DFT results

HSE06 predicts that a (100) slab of CaPd4In2 (thickness t ≈ 8 Å (ordered-cell indices), Pb substitution at the outermost In sites) (remark: doubtful) has a density of states within about 0.2 eV of the Fermi energy of 0.426 states/eV per atom.
r2SCAN gives Zr3Au3Cu2(10-10) in P-62m (11.9 Å thick film) a density of states within about 0.2 eV of the Fermi energy of 0.886 states/eV per atom.
HSE06 gives a (001) film of CaNiIn2 (about 8 Å thick) a density of states within about 0.2 eV of the Fermi energy of 0.559 states/eV per atom.
PBEsol predicts that Fe2Co2Ni in I4mm has a density of states within about 0.2 eV of the Fermi energy of 1.083 states/eV per atom, a spin polarisation in the vicinity of the Fermi level of -37.51 %, a Hill shear modulus of 86.46 GPa, an E_Hill of 227.9 GPa, an elastic modulus C11 of 371.2 GPa and an elastic modulus C12 of 79.57 GPa.
r2SCAN+D3(BJ)-ATM+SOC gives In3Se4 in R-3m a density of states within about 0.2 eV of the Fermi energy of 0.154 states/eV per atom.
PBEsol gives Ti2CuH2(100) in I4/mmm (9.3 Å thick film) a density of states within about 0.2 eV of the Fermi energy of 0.693 states/eV per atom.
r2SCAN+SOC gives RhCoP in P4/nmm a density of states within about 0.2 eV of the Fermi energy of 0.750 states/eV per atom.
HSE06 gives Pt5PdZn4(101) in P4/mmm (11.1 Å thick film) a density of states within about 0.2 eV of the Fermi energy of 0.332 states/eV per atom.
HSEsol predicts that the (110) surface of Ti2Nb3N5 in I4/mmm (4.3 Å film) has a density of states within about 0.2 eV of the Fermi energy of 0.341 states/eV per atom.
PBEsol gives CsKPt2O4(010) in Amm2 (12.7 Å thick film) a density of states within about 0.2 eV of the Fermi energy of 0.531 states/eV per atom.
HSE06 predicts that LaNbSi3(11-20) in P6_3/mmc (9.3 Å thick film) has a density of states within about 0.2 eV of the Fermi energy of 0.615 states/eV per atom.
r2SCAN+SOC predicts that La3Y2 in R-3m has a density of states within about 0.2 eV of the Fermi energy of 1.386 states/eV per atom.
PBEsol predicts that Ta2WMo2(010) in Fmm2 (4.6 Å thick film) has a density of states within about 0.2 eV of the Fermi energy of 1.221 states/eV per atom.
HSE06 gives La3Zn2Sn2 in Immm a density of states within about 0.2 eV of the Fermi energy of 0.590 states/eV per atom.
r2SCAN gives UBiTe(001) in P4/nmm (8.9 Å thick film) a density of states within about 0.2 eV of the Fermi energy of 0.921 states/eV per atom, a spin polarisation in the vicinity of the Fermi level of 78.51 % and a highest spin magnetic moment among all atomic sites of 2.705 μB.
r2SCAN+rVV10 gives Ag2CuAl2 in R-3m a density of states within about 0.2 eV of the Fermi energy of 0.279 states/eV per atom.
PBEsol predicts that Sr2In3 in Fdd2 has a density of states within about 0.2 eV of the Fermi energy of 0.559 states/eV per atom, a Hill shear modulus of 21.21 GPa, an E_Hill of 53.03 GPa, a Poisson's ratio (Voigt–Reuss–Hill average) of 0.250, a longitudinal wave velocity of the polycrystalline aggregate of 3.371 km s⁻¹ and a polycrystalline transverse sound velocity of 1.946 km s⁻¹.
r2SCAN+SOC predicts that Ta3W2Ru in P4/mmm has a density of states within about 0.2 eV of the Fermi energy of 0.464 states/eV per atom.
LDA predicts that ZrTa2Ir2Ga2(10-11) in R-3m (3.7 Å thick film) has a density of states within about 0.2 eV of the Fermi energy of 1.065 states/eV per atom.
MS-B86bl predicts that NbVRu2(110) in P4/mmm (4.1 Å thick film) has a density of states within about 0.2 eV of the Fermi energy of 1.400 states/eV per atom.
v2-sregTM predicts that hexagonal ZrO(10-10) in P-62m (12.1 Å thick film) has a density of states within about 0.2 eV of the Fermi energy of 0.489 states/eV per atom.
HSE06 predicts that ScMnGe in P4/nmm has a density of states within about 0.2 eV of the Fermi energy of 0.350 states/eV per atom, a spin polarisation in the vicinity of the Fermi level of -56.40 % and a highest spin magnetic moment among all atomic sites of 3.836 μB.
PBEsol gives Sr4S3(10-11) in R-3m (7.3 Å thick film) (remark: doubtful) a density of states within about 0.2 eV of the Fermi energy of 0.519 states/eV per atom.
PBEsol gives CaRh2Si2 in I4/mmm a density of states within about 0.2 eV of the Fermi energy of 0.319 states/eV per atom.